A surface Mg atom (bonded to 5 O; 2.2 Å below the adsorbate-free surface's top heavy atom) beside intact adsorbed ZrCp(NMe2)3 on clean MgO(100) slab (0.71 nm⁻² coverage) was studied in HSE06 ΔSCF on r²SCAN+rVV10 geometries (remark: its lab check passed, but had no case like this; its calibration, in a metal, may not carry over; a bond of the surface opens), where its Mg 2p3/2 core ionization energy (relative to the vacuum level of the surface with no adsorbate, calibrated using one experimental peak) equals 53.45 eV.